Computed values

1. SnO2 (P42/mnm) with W on 3.12% of the Sn sites (8.6×10²⁰ cm⁻³), periodic array of neutral dopants, at the undoped r2SCAN lattice, no spin-orbit coupling: LAK on r2SCAN geometries (remark: not checked against measurements; one dopant per cell can't show mixed charge states) number of delocalised electrons contributed per dopant 1
2. bare InAs film surface, (110) orientation, reaction HfCl4 → HfCl3* + Cl* (dissociative adsorption), 1.57 nm² cell: r2SCAN+rVV10 (remark: not checked against measurements) reactant adsorption energy (negative if bound) -1.24 eV, reaction energy from separated reactants to product -0.82 eV
3. methylated amorphous SiO2 with 2.8 Si-CH3/nm² and 1.4 OH/nm² (model of SiOCH), reaction APTES → C9H22NO3Si* + H* (by N-H scission, opening one of the surface's Si-O bonds; APTES = (3-aminopropyl)triethoxysilane), 1.45 nm² cell, gas at 10 Pa: transition-state theory on r2SCAN+rVV10 (remark: this method missed its lab check on sticking probabilities; one patch of a glass that a learned potential made; the slab may have a lower form; with estimated vibrations) log10 of the attempt frequency for reaction from the adsorbed state in s⁻¹ at 250 °C 11.1, log10 of the first-order rate constant for reaction of the adsorbed species, in s⁻¹, at 250 °C -1.2
4. electron-induced dipolar dissociation of gaseous GeCl3(NC4H8) into Cl⁻ and GeCl2(NC4H8)⁺, ligand: pyrrolidino: ωB97M-V//ωB97X-D3(BJ) (remark: not checked against measurements) thermodynamic threshold energy at 0 K 7.43 eV
5. an adlayer of Me-amd on Ru(10-11), 1.59 nm² cell, Me-amd: N,N'-dimethylacetamidinate: optB88-vdW//rev-vdW-DF2 (remark: not checked against measurements; a forced packing, past saturation) adlayer formation energy per adsorbate at 4.4 nm⁻², from CH4(g), NH3(g) and H2(g) 3.45 eV
6. gas-phase reaction AsH2(NMe2) → AsH + HNMe2: ωB97M-V//PBE0-D3(BJ) (remark: not checked against measurements; the products need a change of spin) ΔH^‡(298 K), single step 176.8 kJ mol⁻¹, activation Gibbs energy ΔG‡ at 298 K and 1 bar for a single step 178 kJ mol⁻¹, activation Gibbs energy ΔG‡ at 500 K and 1 bar for a single step 178 kJ mol⁻¹, activation Gibbs energy ΔG‡ at 700 K and 1 bar for a single step 179 kJ mol⁻¹
7. lone W atom on a substrate-free pristine InSe single layer, at the transition state for passing through: r2SCAN+rVV10 out-of-plane distance from the center plane of the sheet 3.85 Å, Bader charge of W 0.44 e, Hirshfeld moment on W 4.19 Bohr magnetons, total magnetisation 6 Bohr magnetons, r_min(W–Se) 2.61 Å, r_min(W–In) 3.04 Å
8. slab model of the tetragonal HfO2 (001) surface (P42/nmc, free-standing, 4 cation layers), indexed on a 3.6 × 3.6 × 5.2 Å cell, in-plane lattice relaxed, with areas as cut, bare: r2SCAN on r2SCAN+rVV10 geometries (remark: not checked against measurements; the film left that phase as it relaxed, and what it became depends on the search) slab energy in excess of the bulk crystal divided by the total area of both surfaces 0.931 J/m^2, ΔE vs. bulk monoclinic (P21/c) 516.6 meV per cation, abs(E_vac(top face) − E_vac(bottom face)) 0.00 eV